crystal, system, functional, remark, transition-state energy referenced to the vapour-phase reactant [eV]
the reaction MoCl5* → MoCl4* + Cl* on Si-terminated tetragonal MoSi2(112) precovered with 7.3 H per nm², 1.24 nm² cell, RPBE//rev-vdW-DF2, "the surface itself rearranges; the layer rearranges into a higher form than its reference, and a lower one may exist", -0.11
surface reaction N2H4(ads) → 2 NH2(ads) on Ir(111) with NH preadsorbed at a coverage of 3.9 nm⁻², slab cell with a surface area of 1.03 nm², r²SCAN+rVV10//rev-vdW-DF2, the same calculation in rev-vdW-DF2 missed its lab check on clean surfaces' barriers; the layer has a lower arrangement that the search missed; the search may have missed a lower arrangement of the layer; any barrier to entering the layer is left out, -1.06
reaction Cu(acac)2* → Cu(acac)* + acac* on Al-terminated θ-CuAl2(001) precovered with 2.7 C2H5 per nm², "1.83 nm² cell, acac: acetylacetonate", optB88-vdW//rev-vdW-DF2, the same calculation in rev-vdW-DF2 missed its lab check on clean surfaces' barriers; the saddle has no imaginary mode on a rigid slab; the surface itself rearranges, -4.58
the reaction Ni(iPr-amd)2* → Ni(CH3CH(CH3)NC(CH2)NCH(CH3)CH3)(iPr-amd)* + H* on Ni/Si-terminated NiSi(111) precovered with 2.6 H per nm², "1.54 nm² cell, iPr-amd: N,N'-diisopropylacetamidinate", rev-vdW-DF2, "this method missed its lab check on clean surfaces' barriers; the layer rearranges into a higher form than its reference, and a lower one may exist", -1.85
surface reaction SiH4* → SiH3* + H* over Rh(111) in the presence of 1.9 adsorbed acac groups per nm², "1.57 nm² cell, acac: acetylacetonate", RPBE//rev-vdW-DF2, any barrier to entering the layer is left out; the saddle is mainly another motion than the bond's breaking, 0.47
decomposition of adsorbed Al(acac)(N(CH3)2)2 to adsorbed Al(N(CH3)2)2 and adsorbed acetylacetonate on the Al/Sc-terminated (111) surface of Al3Sc, acac: acetylacetonate, RPBE//rev-vdW-DF2, DFT didn't follow the whole path, 1.21
reaction Ru(dmpd)2* → Ru(CH3C(CH)CHC(CH2)CH3)(dmpd)* + H* on Ru(0001) precovered with 3.8 NH per nm², "1.59 nm² cell, dmpd: 2,4-dimethylpentadienyl", r²SCAN+rVV10//rev-vdW-DF2, "the same calculation in rev-vdW-DF2 missed its lab check on clean surfaces' barriers; the barrier may be too low, as DFT didn't follow the whole path; any barrier to entering the layer is left out", -0.60
reaction SiH2Cl2* → SiH2Cl* + Cl* on Si-terminated CoSi2(111) precovered with 6.3 CH2CHCH2 per nm², slab cell with a surface area of 1.12 nm², optB88-vdW//rev-vdW-DF2, "the same calculation in rev-vdW-DF2 missed its lab check on clean surfaces' barriers; the layer rearranges into a higher form than its reference, and a lower one may exist; the search may have missed a lower arrangement of the layer; only an estimate, as no saddle converged", 6.45
SiCl2I2_ads → SiCl2I_ads + I_ads on silicon-terminated tetragonal WSi2(112), -, RPBE//rev-vdW-DF2, -, -0.44
the reaction CH3OH* → CH2OH* + H* on Mo(110) precovered with 2.7 CH2CHCH2 per nm², 1.12 nm² cell, rev-vdW-DF2, this method missed its lab check on clean surfaces' barriers; any barrier to entering the layer is left out, 0.17
the reaction AlCpI2* → AlI2* + (Cp)* on Al/Co-terminated CoAl(110), -, optB88-vdW//rev-vdW-DF2, "the same calculation in rev-vdW-DF2 missed its lab check; the barrier may be far too high, as the path may not begin at the reactant's lowest pose; only an estimate, as no saddle converged", -3.21
elementary step SiH2I2* + * → SiH2I* + I* on C54-TiSi2(111) with Si termination, -, r²SCAN+rVV10//rev-vdW-DF2, the same calculation in rev-vdW-DF2 missed its lab check; it probably has a faster way to split, -0.09
elementary step AlH2(CH3)* → AlH(CH3)* + H* at the Al/Ir-terminated (110) surface of IrAl, -, RPBE//rev-vdW-DF2, -, -3.16
"loss of one Cl atom from adsorbed AlHCl2 to the Co(0001) surface, leaving AlHCl* and Cl*", -, rev-vdW-DF2, this method missed its lab check; the path may not begin at the reactant's pose; the top lies below the separated reactants or products, -1.83
the reaction Ni(iPr-dad)2* → Ni(iPr-dad)* + iPr-dad* on Ni-terminated δ-Ni2Si(100) (axes b < a < c), "iPr-dad: 1,4-diisopropyl-1,4-diazabutadiene", RPBE//rev-vdW-DF2, -, 1.57
reaction Si(CH3)3(OC(CF3)(CHC(CF3)(O)))* → hfac* + Si(CH3)3* on Cu(111), hfac: hexafluoroacetylacetonate, RPBE//rev-vdW-DF2, -, 3.32
the reaction CoCp2* → Co(cyclo[CCHCHCHCH])(Cp)* + H* on Co/Si-terminated CoSi(100) precovered with 20.5 Co per nm², 1.56 nm² cell, r²SCAN+rVV10//rev-vdW-DF2, the same calculation in rev-vdW-DF2 missed its lab check on clean surfaces' barriers; the energy of spin polarization is rev-vdW-DF2's; the slab's lower magnetic state isn't used, -1.78
"RuSi(110) (CsCl type, Ru/Si-terminated): cyclo[CH2CH2CH2CHCH]* → cyclo[CH2CH2CHCHCH]* + H*", -, RPBE//rev-vdW-DF2, -, 1.23
"loss of one Br atom from adsorbed WO2Br2 to the W(110) surface, leaving WO2Br* and Br*", -, optB88-vdW//rev-vdW-DF2, the same calculation in rev-vdW-DF2 missed its lab check, -4.38
the reaction SiHI3* → SiHI2* + I* on Si-terminated IrSi(011) (axes b < a < c), -, r²SCAN+rVV10//rev-vdW-DF2, the same calculation in rev-vdW-DF2 missed its lab check; it probably has a faster way to split; a reactant or product has no intact minimum, -0.69
Ta(CH3)3Cl2_ads → Ta(CH3)3Cl_ads + Cl_ads on aluminum-terminated Al3Ta(110), -, RPBE//rev-vdW-DF2, -, 0.79